Simulation summary

aqueous-phase [BiCl<sub>2</sub>(OH)(H<sub>2</sub>O)<sub>2</sub>], distorted square pyramidal, singlet
functional: ωB97M-V/SMD//B3LYP-D4 with no outer waters
smallest Bi–Cl Wiberg bond index (WBI): 0.59
largest WBI among the Bi–Cl bonds: 0.61
bond order between bismuth and coordinated OH⁻ from Wiberg analysis: 0.69
Wiberg bond index for Bi–O(aqua): 0.16